First-principles data

| compound | system | method | remark | highest harmonic wavenumber of H [cm^-1] | Bader charge on H [e] |
|---|---|---|---|---|---|
| interstitial H in amorphous In-Ga-Zn oxide (In:Ga:Zn = 4:2:3) | charge -1, with H bonded to In at 1.80 Å, and 2.54 Å from the nearest O | r2SCAN | a learned potential made the glass; this method's wavenumbers just missed their lab check | 1546 | -0.43 |
| V_O filled by one H in low-density amorphous InGaZnO4 (mass density 5.53 g/cm³) | charge +1, with H bonded to In at 1.82 Å, In at 1.95 Å, and 2.85 Å from the nearest O | r2SCAN | a learned potential made the glass; this method's wavenumbers just missed their lab check | 1578 | -0.41 |
| O vacancy filled by one H in amorphous In-Ga-Zn oxide, In:Ga:Zn atomic ratio 5:1:3 | charge +1, with H bonded to Zn at 1.64 Å, In at 2.33 Å, and 2.73 Å from the nearest O | r2SCAN | a learned potential made the glass; this method's wavenumbers just missed their lab check | 1475 | -0.46 |
| H_O defect, a single H in place of O, in a-In2O3 | charge -1, with H bonded to In at 1.76 Å, and 2.52 Å from the nearest O | r2SCAN | a learned potential made the glass; this method's wavenumbers just missed their lab check | 1639 | -0.40 |
| O vacancy filled by one H in amorphous In-Ga-Zn oxide, In:Ga:Zn atomic ratio 3:2:1 | charge -1, with H bonded to In at 1.71 Å, and 2.51 Å from the nearest O | r2SCAN | a learned potential made the glass; this method's wavenumbers just missed their lab check | 1775 | -0.34 |
| interstitial hydrogen in amorphous indium gallium zinc oxide (In:Ga:Zn = 2:1:2) | charge -1, with H bonded to Zn at 1.65 Å, In at 1.84 Å, and 2.43 Å from the nearest O | r2SCAN | a learned potential made the glass; this method's wavenumbers just missed their lab check | 1760 | -0.40 |
| amorphous indium zinc oxide (In:Zn = 1:3 in atomic ratio) with interstitial hydrogen | charge -1, with H bonded to Zn at 1.58 Å, In at 1.95 Å, and 2.54 Å from the nearest O | r2SCAN | a learned potential made the glass; this method's wavenumbers just missed their lab check | 1843 | -0.44 |
| O vacancy filled by one H in amorphous In-Ga-Zn oxide, In:Ga:Zn atomic ratio 2:1:1 | charge +1, with H bonded to Ga at 1.61 Å, Zn at 1.85 Å, and 2.78 Å from the nearest O | r2SCAN | a learned potential made the glass; this method's wavenumbers just missed their lab check | 1710 | -0.43 |
| interstitial H in amorphous In-Ga-Sn-Zn oxide (In:Ga:Sn:Zn = 2:1:1:2) | charge -1, with H bonded to Zn at 1.57 Å, Zn at 1.73 Å, and 2.30 Å from the nearest O | r2SCAN | a learned potential made the glass; this method's wavenumbers just missed their lab check | 1932 | -0.45 |
| an O vacancy holding one H in amorphous Ga-Zn oxide (Ga:Zn = 1:5) | charge -1, with H bonded to Zn at 1.67 Å, Zn at 1.74 Å, and 2.90 Å from the nearest O | r2SCAN | a learned potential made the glass; this method's wavenumbers just missed their lab check | 1390 | -0.43 |
| O vacancy capturing one H in amorphous In-Ga-O (In:Ga = 1:5) | charge +1, with H bonded to Ga at 1.55 Å, and 2.49 Å from the nearest O | r2SCAN | a learned potential made the glass; this method's wavenumbers just missed their lab check | 1937 | -0.41 |
| O vacancy capturing one H in amorphous Ga-Zn-O (Ga:Zn = 5:1) | charge +1, with H bonded to Ga at 1.61 Å, Ga at 1.98 Å, and 2.44 Å from the nearest O | r2SCAN | a learned potential made the glass; this method's wavenumbers just missed their lab check | 1693 | -0.45 |